Computed values

Ca3 Mo1 O6 (space group #12); LDA (remark: doubtful: it includes the strain energy of another functional's geometry); formation energy -3.05 eV per atom
magnesium metasilicate ilmenite; LDA; formation energy -3.10 eV per atom; vs lab value: formation enthalpy -1486.6 kJ/mol (ilmenite, 298 K)
Ge4 Pb1 Sn1 (space group #156); PET-OMAD-S (machine-learned potential); formation energy 0.14 eV per atom
C3 Nb5 Ta1 (space group #146); WC (remark: doubtful: it includes the strain energy of another functional's geometry); formation energy -0.57 eV per atom